Simulation summary

monoclinic La:HfO2 (space group P21/c) with 12.5% La on the cation sublattice, 3.12% compensating vacancies on the O sublattice and sequential dopant filling of adjacent cation layers perpendicular to the polar phase's c axis, relaxed lattice, Hf28La4O62 simulation cell | r2SCAN+rVV10 (remark: not checked against measurements) | Hill-averaged bulk modulus: 166 GPa | Hill shear modulus, G_H: 85 GPa
polar orthorhombic (Pca21) HfO2 with Y on 6.25% of the cation sites and H on 3.12% of the anion sites, fully relaxed, single Hf30Y2O62H2 SQS | HSE (remark: not checked against measurements) | Hill-averaged bulk modulus: 213 GPa | Hill shear modulus, G_H: 112 GPa
monoclinic (P21/c) Hf0.75Zr0.25O2 with Mg on 6.25% of the cation sites and compensating vacancies on 3.12% of the O sites, stress-free, one quasi-random Hf23Zr7Mg2O62 cell | r2SCAN+rVV10 (remark: not checked against measurements) | Hill-averaged bulk modulus: 207 GPa | Hill shear modulus, G_H: 96 GPa
polar orthorhombic (Pca21) HfO2 with Sr on 3.12% of the cation sites and Mo on 3.12% of the cation sites, stress-free, one quasi-random Hf30SrMoO64 cell | LDA (remark: not checked against measurements) | Hill-averaged bulk modulus: 223 GPa | Hill shear modulus, G_H: 112 GPa
polar orthorhombic (Pca21) Hf0.5Zr0.5O2 with Ga on 6.25% of the cation sites and P on 6.25% of the cation sites, stress-free, one quasi-random Hf14Zr14Ga2P2O64 cell | r²SCAN (remark: not checked against measurements) | Hill-averaged bulk modulus: 161 GPa | Hill shear modulus, G_H: 76 GPa
HfO2:(Sc,Mo) in the polar Pca2₁ phase, on 12.5% and 6.25% of cation sites respectively, fully relaxed, single Hf26Sc4Mo2O64 SQS | r2SCAN+rVV10 (remark: not checked against measurements) | Hill-averaged bulk modulus: 196 GPa | Hill shear modulus, G_H: 108 GPa